First-principles data

formula, space group, case, theory, remark, result, lab value
Na2CdSiSe4, I-42m, -, r2SCAN, -, mean electron mass 0.23 electron masses, -
CaMn2NAs, Cmcm, "neutral Mn-on-As antisite defect, vs. pure elements, 30 atoms/cell", PBEsol, doubtful, defect formation energy 2.7 eV, -
Rb3LaCl6, R-3, "substitutional S impurity at the Cl site, 1 out of 18", HISS, doubtful, theoretical widest gap near the Fermi level 2.769 eV, -
CaMg14Zr, P-6m2, "neutral Mg vacancy (next to 1 Ca, 10 Mg and 1 Zr), 32-atom cell", r2SCAN, doubtful, density of states within about 0.4 eV of the Fermi level 0.482 states/eV per atom, -
CoRh2Se2S2, Imma, -, SevenNet-0 (machine-learned potential), -, volume 18 Å³ per atom, -
YPdAs, Pnma, "(100) surface, 3.5 Å thick", rev-vdW-DF2, doubtful: it includes the strain energy of another functional's geometry, surface energy 1.5 J/m², -
Fe2P2O7, P21/c, "neutral O vacancy (site 1 of 4), vs. pure elements, 44 atoms/cell", HSE06, doubtful: it includes the strain energy of another functional's geometry, defect formation energy 4.0 eV, -
Mg2SiO4, Cmc21, "substitutional Zn impurity at the Mg site (4-fold site), 1 out of 12", HSE06, doubtful: a label or description may not fit the structure that was computed, mean distance from the doped site to its 4 nearest neighbours 2.051 Å, -
Hg3S2Se, Cmc21, -, PBEsol, without LO-TO splitting, top optical phonon 275 cm⁻¹, -
RhCu5, -, "(010)-cut slab, ca. 7 Å thick, outermost copper exchanged for silver", PBEsol, -, mean distance to the nearest neighbour 2.512 Å; height between the outermost atoms 6.811 Å; distance from a replaced site to the nearest atom of the rest of the film 2.554 Å, -
Pd6AuCu2Sn3, Pmmm, -, r2SCAN, -, density of states within about 0.4 eV of the Fermi level 0.426 states/eV per atom, -
Cu3AsTe4, Pmn21, "(110) surface, 10.9 Å thick", BEEF-vdW, -, density of states within about 0.2 eV of the Fermi level 0.604 states/eV per atom, -
L12-ordered CoPt3, -, "substitutional Mn impurity at the Co site, 1 out of 8", HSE12s, -, density of states within about 0.4 eV of the Fermi level 0.517 states/eV per atom; spin polarisation near the Fermi level -5.26 %; net spin moment of the cell 31.22 μB; largest spin moment on one atom 4.469 μB, -
La2S3, C2/m, "(010) surface, 18.9 Å thick", HSE06, -, theoretical band gap 3.0 eV, bulk La2S3 (phase not stated): band gap 2.91 eV
chalcopyrite ZnSiAs2, -, "substitutional Cu impurity at the Si site, 1 out of 10", r2SCAN+rVV10, -, theoretical widest gap near the Fermi level 1.181 eV; theoretical gap between filled and empty levels 0.000 eV, "undoped ZnSiAs2 (chalcopyrite, I-42d): band gap 1.7 eV (300 K, direct)"
Ti3Mo2Si3, Amm2, -, HSE06, -, density of states within about 0.4 eV of the Fermi level 0.486 states/eV per atom, -